Calculated properties

- Lu3MgZrN5 (space group Cm, #8): DFT-r2SCAN formation energy from the elements -1.9 eV atom⁻¹